formula, symmetry, system, method, remark, result
In vacancy near the heterointerface of In0.5Ga0.5As grown pseudomorphically on InP(001), -, "3.7 Å deep in InP, measured from interface 1, 4-fold coordinated by P", DFT-r2SCAN, one site in one model; one charge is only metastable; the same calculation in HSE06 missed its lab check, "ε(-2/-3) − E_VBM, In0.5Ga0.5As 0.29 eV"
elementary step RuOF4* → RuOF3* + F* on B-covered Ru(0001) with 23.6 preadsorbed B atoms per nm², -, surface cell area 1.02 nm², rev-vdW-DF2, this method missed its lab check on clean surfaces' barriers; the layer has a lower arrangement that the search missed; the search may have missed a lower arrangement of the layer, ETS − E(gas-phase reactant) -4.43 eV
4H-SiC, -, "titanium substituting for silicon next to a silicon-on-carbon antisite (Ti_Si–Si_C), 4H polytype, charge +1, spin 1/2, on the quasi-cubic site of C and the quasi-cubic site of Si, about C3v symmetry, nucleus: C with 4 Si at 1.88 to 1.89 Å, 3.31 Å from the atom with the most spin, mean of 3 alike", PBEsol on HSE06 geometries, -, A_iso(¹³C) 6.21 MHz; b(¹³C) (where A∥ = a + 2b) 2.87 MHz; spin density integrated over the atom's Voronoi cell 0.027 electrons
H2O adsorbed on the Mo(110) surface at an ethylbenzene precoverage of 1.7 nm⁻², -, "1.75 nm² cell, PhEt: ethylbenzene", rev-vdW-DF2, this method missed its lab check on clean surfaces; the search may have missed a lower arrangement of the layer, ΔE_ads (negative for stable adsorption) -0.56 eV
the reaction Rh(acac)3* → Rh(acac)2* + acac* on Rh(111) precovered with 5.7 CO per nm², -, "1.57 nm² cell, acac: acetylacetonate", r²SCAN+rVV10//rev-vdW-DF2, the same calculation in rev-vdW-DF2 missed its lab check on clean surfaces' barriers; the saddle has no imaginary mode on a rigid slab; DFT didn't follow the whole path; the slab's lower magnetic state isn't used, transition-state energy relative to the adsorbed reactant 1.48 eV
"F/Si(100)-(2×1) (1 ML, one F per dimer atom)", -, "surface F atom (bonded to Si of the adsorbate; 0.2 Å below the adsorbate-free surface's top heavy atom) beside reacted SiH3(NMe2) (split into C2H8FNSi (with F from the slab, with no bond to the surface) and H (on Si)), coverage = 0.85/nm2", r²SCAN+rVV10, other products may be lower, surface–adsorbate F–Si bond length 1.63 Å
monoclinic HfO2, P21/c, "lanthanum substituting for hafnium next to aluminum substituting for hafnium (La_Hf–Al_Hf), charge -1, spin 1/2, about C1 symmetry, nucleus: Hf with 7 O at 2.06 to 2.21 Å, 3.06 Å from the atom with the most spin", DD-PBE0 on HSE06 geometries, this charge is never the stable one, spin density integrated over the atom's Voronoi cell -0.005 electrons
β-Si3N4(0001) with a mixed termination of 6.0 NH2 nm⁻² and 6.0 NH nm⁻², -, "etch step (*N)SiF3 + PF3(g) → *N(PF2) + SiF4(g) (PF3 breaking the last Si-N back bond; once the site has reacted with 2 HF), 1.50 nm² surface cell", rev-vdW-DF2//r²SCAN+rVV10, not checked against measurements, "energy change on adsorption of the intact reactant (negative if bound) -0.28 eV; net energy change from isolated reactants to isolated products 0.04 eV; rxn energy (sep. reactants → sep. products, best site found) -0.16 eV; reaction energy before product desorption (relative to isolated reactants) -0.13 eV"
α-cristobalite SiO2(101) surface with 4.9 single silanol groups per nm², -, "band of the O-H stretch of hydrogen-bonded OH bonded to Si (the higher in wavenumber of 2 such; one mode per cell) at the reacting site after the step O-SiMe3* + SiH(NMe2)3 → O-SiH(NMe2)2* + SiMe3(NMe2) (earlier: SiMe3(NMe2) binds at O-H and loses NMe2 as HNMe2), cell area 1.6 nm²", DFT-PBEsol, not checked against measurements; the product may have lower forms, IIR per cell (E ⊥ surface) 17 km/mol
the gas-phase protolysis Nb(CH3)3Cl2 + CH3OH → Nb(CH3O)(CH3)2Cl2 + CH4, -, -, ωB97M-V//ωB97X-D3(BJ), this method missed its lab check on transition metals' reaction enthalpies, enthalpy of reaction at 298 K -168.9 kJ mol⁻¹; ΔG of reaction at 100 °C and 1 bar -161.3 kJ mol⁻¹; ΔG of reaction at 200 °C and 1 bar -159.1 kJ mol⁻¹; ΔG of reaction at 300 °C and 1 bar -156.9 kJ mol⁻¹; ΔG of reaction at 400 °C and 1 bar -154.6 kJ mol⁻¹
antiparallel bilayer of H-WTe2 in AbA AcA stacking, -, "stacking notation starts at the bottom, capitals mark anions", DFT (LDA), not checked against measurements, total energy referenced to the AbA BaB-stacked structure 104.97 meV per unit cell; vertical separation between the closest atomic planes of neighboring layers 4.153 Å
monoclinic ZrO2, -, "missing oxygen atom next to germanium substituting for zirconium (v_O–Ge_Zr), charge +1, spin 1/2, on the O site with 3 Zr at a mean 2.09 Å, about C1 symmetry, nucleus: O with 3 Zr at 2.04 to 2.21 Å, 2.81 Å from the atom with the most spin", r²SCAN on HSE06 geometries, this charge is never the stable one; in a test radical the isotropic part was over 25% off the all-electron value, isotropic hyperfine interaction with the oxygen-17 nucleus -35.5 MHz; anisotropic ¹⁷O hyperfine coupling constant b (A∥ = a + 2b) -8.49 MHz